Calculated properties

When ordered CdS0.5Se0.5 (space group P3m1, #156) (-4.5% isotropic strain within the (0001) plane) is calculated with DFT (PBEsol), the atomic volume is 25.0 A^3/atom. We ran DFT (PBEsol) on Rh2Sb (space group Fm-3m, #225) and found that its formation energy is -0.29 eV atom⁻¹. We ran DFT (r2SCAN) on LuScFe2O6 (space group P1) and found that its total magnetic moment per atom is 0.00 μB per atom. When a freestanding sheet of ZrSSe is calculated with WC, the effective mass of electrons is 0.40 m_0. We ran DFT (PBE) on ScN (space group P6_3mc, #186) (at the lattice parameters of GaN) and found that its mean nearest-neighbour distance is 1.961 Å and its ⟨d⟩ from the Sc site to its 4 NNs is 1.969 Å. We ran DFT (r2SCAN) on Hf2WMoN4 (space group C2/m, #12) and found that its shortest N–neighbor distance in the first coordination shell is 2.204 Å and its maximum first-shell bond length around nitrogen is 2.262 Å. We ran SevenNet-0 (machine-learned potential) on ordered Si0.5Ge0.25Sn0.25 (space group P3m1, #156) (remark: without LO-TO splitting) and found that its highest phonon wavenumber at q = 0 (without LO–TO splitting) is 344 cm-1. We ran DFT (PBEsol) on Ba2SrSeO6 (space group Fm-3m) and found that its mass per unit volume is 6.142 g cm⁻³, its mean nearest-neighbour distance is 2.101 Å, its cell parameter a is 8.344 Å and its ⟨d⟩ from the Se site to its 6 NNs is 1.819 Å. We ran DFT-LDA on a sheet of PbSe (+1% biaxial strain in its plane) and found that its ionization potential (IP) is 4.70 eV. When Y2InGaO6 (space group P-6m2, #187) (16 GPa) is calculated with DFT (PBEsol), the atomic volume is 12.1 A^3/atom. When Zn2BVAs4 (space group I-4, #82) is calculated with PET-MAD-S 1.6 (machine-learned potential), the atomic volume is 19.7 A^3/atom. When In2AlGaO6 (space group R3, #146) is calculated with r²SCAN0, the computed lowest direct band-gap energy E_dir is 5.198 eV.